First-principles data

Within AM05, In₆AlBN₂P₆ (Imm2) (remark: doubtful: it includes the strain energy of another functional's geometry) is found to have a ΔH_mix relative to In₃AlNP₃ (Amm2) and In₃BNP₃ (Amm2) of 2.388 meV per atom.